Sn₅Mg in No. 189, +1.5% uniaxial strain along [0001] / OFR2 / DOS within ~0.2 eV of EF 0.501 states/eV per atom
GaCo₂Sc₃ in No. 123 / r²SCAN / DOS within ~0.2 eV of EF 0.369 states/eV per atom / spin polarisation near the Fermi level 27.24 % / maximum site-projected spin moment 1.340 μB
A15 PdV₃ / BEEF-vdW / DOS within ~0.2 eV of EF 1.673 states/eV per atom
Al₂GaIrSc₃Ge₂ in No. 38 / HSE / DOS within ~0.2 eV of EF 0.208 states/eV per atom
Rh8PdPt in P4/m / DFT-LDA / DOS within ~0.2 eV of EF 1.521 states/eV per atom
LaYHgZn in F-43m / PBEsol+SOC / DOS within ~0.2 eV of EF 1.310 states/eV per atom / average vF 2.185 10⁵ m/s / modulus of rigidity (Hill average) 19.93 GPa / polycrystalline Young's modulus (Hill) 54.04 GPa / elastic modulus C11 77.61 GPa / elastic modulus C12 55.03 GPa
RhNb in No. 10, at 12 GPa / optPBE-vdW / DOS within ~0.2 eV of EF 0.972 states/eV per atom
Zn₂Ru₄HfGe in No. 123 / rSCAN / DOS within ~0.2 eV of EF 0.901 states/eV per atom
Mo₄TiSc in No. 216, on the lattice of ScHfMo4 / SOGGA / DOS within ~0.2 eV of EF 0.791 states/eV per atom
Ti3Sn in Pm-3n / DFT-LDA / DOS within ~0.2 eV of EF 1.607 states/eV per atom
PbNiRhCd in No. 216 / r²SCAN / DOS within ~0.2 eV of EF 0.774 states/eV per atom / average vF 4.509 10⁵ m/s
GaMn in No. 63 / PBEsol+SOC / DOS within ~0.2 eV of EF 0.719 states/eV per atom / maximum site-projected spin moment 2.953 μB / max. abs. orbital moment on a single atom 0.012 μB